| Formula | Space group | System | Method | Density of states within about 0.4 eV of the Fermi level [states/eV per atom] | Spin polarisation near the Fermi level [%] | Net spin moment of the cell [μB] | Largest spin moment on one atom [μB] |
|---|---|---|---|---|---|---|---|
| MnNi3Zn2 | P4/mmm | In-on-Zn substitution, 1 in 8 | BEEF-vdW | 0.557 | -15.03 | 17.88 | 3.507 |